First-principles data

[HSE06] O vacancy near the amorphous Al2O3/amorphous InGa3Zn2O8 interface, 4.2 Å into the amorphous Al2O3 from interface 1, at a site bonded to 4 Al (remark: one site in one model; one charge is only metastable; this method missed its lab check): thermodynamic transition level ε(+1/0) relative to the valence band maximum of amorphous InGa3Zn2O8 = 3.26 eV, EC − Et (+1/0, a-InGa3Zn2O8) = -0.40 eV, thermodynamic transition level ε(+1/0) relative to the valence band maximum of amorphous Al2O3 = 2.93 eV, EC − Et (+1/0, a-Al2O3) = 2.51 eV
[r2SCAN with HSE06 band edges] AlN, Ce dopant on an Al site (CeAl) (remark: less sure for a partly filled d or f shell; the host's gap may be too narrow; not checked against measurements): (+1/0) charge transition level above the VBM = 2.94 eV, (+1/0) charge transition level below the CBM = 2.66 eV, (0/−1) charge transition level above the VBM = 5.46 eV, (0/−1) charge transition level below the CBM = 0.14 eV
[ωB97X-D3(BJ)] gaseous InMe2(PH3)⁺, singlet, cation of: dimethyl(phosphine)indium: ZPVE = 2.693 eV
[r2SCAN+rVV10] HfSiO4 with an amorphous structure, one He atom, at one cell's bottleneck, in a ring of 2 Hf, 4 Si and 6 O atoms, centred 1.93 Å from the nearest atom of the undisturbed glass, closest contact He to O 2.18 Å (remark: not checked against measurements; a learned potential made the glass): permeation energy barrier ΔE_perm (top of the easiest pathway through the glass, with the free gas as zero) = 0.50 eV, ETS − E_min for diffusion (TS: highest point of the easiest path through the glass, min: lowest-energy site) = 0.52 eV, ZPE-corrected minus uncorrected permeation barrier = 0.05 eV
[detailed balance with unit sticking on optB88-vdW//rev-vdW-DF2] CH3CH2NHCH3 on the (0001) surface of ruthenium (remark: the same calculation in rev-vdW-DF2 missed its lab check on binding energies): desorption rate constant at 200 °C, log10(k/s⁻¹) = 2.5, desorption rate constant at 300 °C, log10(k/s⁻¹) = 5.1, desorption rate constant at 400 °C, log10(k/s⁻¹) = 6.9
[PBEsol] yttrium- and gallium-doped Pca2_1 ZrO2 with the two dopants on 3.12% and 3.12% of the cation sites respectively and 1.56% of the O sites vacant for charge compensation, stress-free, one quasi-random Zr30YGaO63 cell, uniform polarization reversal with oxygen crossing the cation planes, through Pbcm (remark: not checked against measurements): ferroelectric switching energy barrier = 121.9 meV per formula unit, end-point energy difference of the switching path (final minus initial) at fixed dopant arrangement = 2.6 meV per formula unit, ½ΔP on switching, c-axis component = 67.5 μC cm⁻²
[r2SCAN+rVV10//rev-vdW-DF2] H-transfer step from adsorbed SiH2I2 to the Mo(111) surface, SiH2I2* → SiHI2* + H* (remark: not checked against measurements): reaction energy at infinite separation of the adsorbed species = -2.56 eV
[r2SCAN with semicore states] amorphous 5:1:3 indium-gallium-zinc oxide, O atom (bonded to 1 In, 1 Ga and 1 Zn at 1.86 to 2.13 Å), defect-free, quenched sample 4 (remark: such values missed their lab check; a learned potential made the glass): electric quadrupole coupling constant C_Q of the O-17 nucleus = 4.71 MHz
[r2SCAN ΔSCF on r2SCAN+rVV10 geometries] bare amorphous Al2O3, Hf atom (bonded to 4 Cl, and to 2 O of the surface) of intact adsorbed HfCl4, coverage 0.90 per nm² (remark: its lab check passed, but had no case like this; one small patch, and a learned potential made the glass; its calibration, in a metal, may not carry over; at best metastable, as a reacted form is lower; less sure for a transition metal in a compound): binding energy Eb of the hafnium 4f7/2 level with respect to the vacuum level of the surface without adsorbates (calibrated to one measured line) = 23.25 eV
[transition-state theory on ωB97M-V//PBE0-D3(BJ)] gas-phase reaction La(OiPr)3 → La(OH)(OiPr)2 + propene (remark: not checked against measurements): lg(k∞/s⁻¹) at T = 200 °C = -17.0, lg(k∞/s⁻¹) at T = 300 °C = -11.7, lg(k∞/s⁻¹) at T = 400 °C = -7.9
[HSE06] polar orthorhombic (Pca21) Hf0.5Zr0.5O2 with La on 3.12% of the cation sites, Gd on 3.12% of the cation sites and compensating vacancies on 1.56% of the O sites, stress-free, one quasi-random Hf15Zr15LaGdO63 cell, single domain, axis 1 the long one and 3 along the polarization as counted from fluorite (remark: not checked against measurements): second-order elastic constant C44 = 88 GPa, second-order elastic constant C55 = 78 GPa, second-order elastic constant C66 = 113 GPa
[PBE0-D3(BJ)/SMD//B3LYP-D4] reaction of H2SO4 with TaO(OH)2–OTaO(OH)2 (model compound for Ta2O5) that cleaves the Ta–O linkage in aqueous solution, 3 further explicit waters, etchant at 1 mol/L, its parts already together, a path on which the metal first binds the new group (remark: this method missed its lab check; includes the metal's uptake of water; the metal may hold too few waters; forms with a further bridge, which can be much lower, were left out): G_rel of the 4th TS (Ta–O bond-breaking step, 25 °C, separated reactants as reference) = -59.2 kJ mol⁻¹, ΔG of the product complex vs. separated reactants (25 °C) = -62.5 kJ mol⁻¹
[HISS] N vacancy close to the Si(001)/Si3N4 interface, 3.2 Å into the amorphous Si3N4 from interface 1, at a site bonded to 3 Si (remark: one site in one model; a metastable level in HSE06; the same calculation in HSE06 missed its lab check): ε(+1/0) − E_VBM, Si = 0.83 eV
[PBEsol on r2SCAN geometries] InAs [F-43m], intrinsic stacking fault on (111), under 3% tensile strain along the plane's normal, counting the work against that constant stress (remark: not checked against measurements): planar fault energy = 27.5 mJ/m²
[PBE0-D3(BJ)/SMD//B3LYP-D4] aqueous cleavage of the Si-O bond of Si(OSi(OH)3)2(OH)-OSi(OH)3 (a cluster model of SiO2) by HF2⁻, 3 further explicit waters, etchant at 1 mol/L, associative path (remark: this method missed its lab check): G(reactant complex) − G(separated reactants) at 25 °C = -14.4 kJ mol⁻¹, first transition-state free energy with respect to infinitely separated reactants (silicon–fluorine bond formation and hydrogen transfer, 25 °C) = 44.3 kJ mol⁻¹, Gibbs energy of the addition intermediate at 25 °C measured from the isolated reactants = 29.4 kJ mol⁻¹, Gibbs energy of the Si–O cleavage/H-transfer transition state TS2 at 25 °C relative to the reactants at infinite separation = 37.2 kJ mol⁻¹, ΔG of the product complex vs. separated reactants (25 °C) = -3.2 kJ mol⁻¹
[PBEsol] Ge(100)-(2×1), with one OH and one H on each dimer, and every OH on the same side of the row, band of the Hf-N stretch of N bonded to two C and Hf (mixed with the rock of CH3 bonded to N; 2 modes per cell) at the reacting site after the step O-H* + Hf(NMe2)4 → O-Hf(NMe2)3* + HNMe2, 1.3 nm² cell (remark: not checked against measurements; the product may have lower forms; rough, from few k-points): integrated IR absorption intensity per cell, summed over both in-plane polarisations = 120 km/mol
[LDA] antipolar Pbca phase of ZrO2 with Y substituted on 6.25% of the cation sites and 1.56% of the O sites vacant for charge compensation, clamped to the polar phase's (001) plane at -2% biaxial strain, in its own lowest orientation, one quasi-random Zr30Y2O63 cell (remark: not checked against measurements): short lattice constant of the pseudocubic cell = 4.931 angstrom, median of the three pseudocubic lattice parameters = 5.116 angstrom, longest cell edge in the pseudocubic setting = 5.232 angstrom
[r2SCAN-D4//ωB97X-D3(BJ)] the gas-phase dissociation Rh(Me-amd)(CO) → Rh(Me-amd) + CO, Me-amd: N,N'-dimethylacetamidinato (remark: not checked against measurements; a ground state's spin is unsure): energy required to break the bond at T = 0 K = 2.85 eV
[transition-state theory on r2SCAN+rVV10] isolated Cu adatom on Ta(110) whose top layer contains Si at a fraction of 1/4 (remark: not checked against measurements; the added element's arrangement is assumed; the prefactor is assumed, and may be tenfold off): rate per path of the adatom exchange mechanism with a surface-layer atom at 25 °C = 1.9 s⁻¹, rate per path of the adatom exchange mechanism with a surface-layer atom at 100 °C = 580 s⁻¹, rate per path of the adatom exchange mechanism with a surface-layer atom at 250 °C = 380000 s⁻¹, rate per path of the adatom exchange mechanism with a surface-layer atom at 400 °C = 1.4e+07 s⁻¹
[HSE06] ordered Sc0.125Al0.875N [Cm], W in an interstitial position (W_i), an ordered alloy (remark: a lower state may be missing; this method missed its lab check on levels): emission FWHM at 300 K for hole capture in charge state +1 = 0.53 eV
[RPBE + a Boltzmann size-effect model] orthorhombic ScRuSi, averaged over orientations, single crystal with fully diffuse surfaces (remark: not checked against measurements; its bulk resistivity comes from a calculation that missed its lab check): ρ_film (5 nm, 295 K) = 102 micro-ohm cm, ρ_film (10 nm, 295 K) = 93.9 micro-ohm cm, ρ_film (20 nm, 295 K) = 89.9 micro-ohm cm, ρ_film (50 nm, 295 K) = 87.7 micro-ohm cm
[RPBE on rescaled PBEsol geometries] CoAl [Pm-3m], free-standing 1.84 nm thick (100) film, 13 atomic layers, both faces Al-terminated: Fermi-level DOS per atom = 0.391 states/(eV atom)
[BEEF-vdW on rev-vdW-DF2 geometries] clean (100) facet of TiN, ordered monolayer of the phosphonic acid C11H25O3P (R-PO(OH)2 → RPO3H* + ½ H2, R = undecyl), 3.74 molecules per nm², 1 per cell (remark: this kind of calculation missed its lab check; such changes were mostly too negative): Φ_coated − Φ_uncoated = 0.64 eV
[HSE06] polar o-Hf0.5Zr0.5O2 co-doped on the cation sublattice with Gd (6.25%) and Ta (6.25%), stress-free, one quasi-random Hf14Zr14Gd2Ta2O64 cell, single domain, axis 1 the long one and 3 along the polarization as counted from fluorite (remark: not checked against measurements): piezoelectric coefficient d33 = -1.8 pm/V, piezoelectric coefficient d31 = -4.8 pm/V, piezoelectric coefficient d32 = -1.8 pm/V, piezoelectric coefficient d15 = -3.9 pm/V, piezoelectric coefficient d24 = 6.8 pm/V, clamped-film piezoelectric coefficient d33,f along c = -3.63 pm/V
[HSE06] A15 Mo3Al [Pm-3n], r2SCAN structure: ρλ at constant λ = 14.2 ×10⁻¹⁶ Ω m²
[transition-state theory on r2SCAN+rVV10] hydroxylated anatase TiO2(001), with 4.7 terminal OH per nm², etch step *Ti + *OH + HF(g) + H2O(g) → *Ti-F + H2O(g) + H2O(g) (HF turning OH into H2O, with H2O as the proton's relay), 1.28 nm² cell (remark: not checked against measurements; the products lie above the transition state): log10 of the unimolecular rate constant in s⁻¹ at 25 °C, adsorbed state to transition state = 4.3, log10 of the unimolecular rate constant in s⁻¹ at 250 °C, adsorbed state to transition state = 7.7, log10 of the unimolecular rate constant in s⁻¹ at 600 °C, adsorbed state to transition state = 9.6
[r2SCAN+rVV10] an O vacancy near the interface of amorphous SiO2 on amorphous InGaZnO4, 2.2 Å into the amorphous InGaZnO4 from interface 2, total charge 0, reaction: the O vacancy + H2 → 2 H on its cations (remark: one path at one site in one model; an end point may not be fully relaxed; the products have a lower arrangement; not checked against measurements): activation energy of the reverse reaction = 1.17 eV, energy of reaction (final minus initial state) = -0.29 eV
[HSE06] Si dangling bond (Si_3≡Si•) with added H near the Si2N2O/Si(001) interface, 1.0 Å into the Si from interface 2 (remark: one site in one model; a lower structure may be missing; this method missed its lab check): binding energy Eb referenced to an isolated H atom, positive for a bound state, with the defect charge unchanged at 0 = 3.29 eV, hydrogen binding energy referenced to the free atom for a Fermi level at the silicon valence band edge (positive when bound) = 3.29 eV, binding energy Eb with respect to a free H atom (EF at Si mid-gap, Eb > 0 if bound) = 3.29 eV, binding energy relative to an isolated H atom with the Fermi level at the Si conduction band minimum (positive = bound) = 3.09 eV
[r2SCAN with HSE06 band edges] zinc-blende AlP, As in an interstitial position (As_i), with the pure elements as reservoirs (remark: a lower state may be missing; not checked against measurements): ΔHf (EF = E_VBM + Eg/2) = 3.95 eV, most stable charge state with the Fermi level at midgap = 1 e
[rev-vdW-DF2//r2SCAN+rVV10] W (110), bare, tetraisopropoxohafnium adsorbed on a full inhibitor layer of acetic acid (bound by AcOH → C2H3O2* + ½ H2; 7.4 per nm²), less one molecule per cell,, 1.48 nm² cell (remark: not checked against measurements): molecular adsorption energy (negative if bound) = -0.64 eV
[dielectric-dependent range-separated hybrid r2SCAN] I on Se's site in free-standing monolayer InSe (remark: depends on the cell's size; such values missed their lab check): (0/−1) charge transition level above the VBM = 2.39 eV, (0/−1) charge transition level below the CBM = 0.79 eV, Fermi-level position of the 0/-1 charge-state transition, with the vacuum level as zero = -4.56 eV
[LAK on r2SCAN geometries] amorphous 2:1:2 indium-gallium-zinc oxide, Ga atom (bonded to 4 O; 3.51 Å from the defect) at an O vacancy holding one H (charge -1; as H on metal; the missing O was bonded to 1 In, 1 Ga and 1 Zn; nearest metals Ga at 1.8 Å, Zn at 2.0 Å, In at 2.5 Å, Zn at 3.0 Å and Zn at 3.3 Å) (remark: such values missed their lab check; a learned potential made the glass; it may ionize in a larger cell; metals trap two of the electrons, and in HSE06 such forms are almost never as stable as charge +1; includes a lasting rearrangement of the glass): ⁷¹Ga NMR quadrupolar coupling parameter C_Q = -7.6 MHz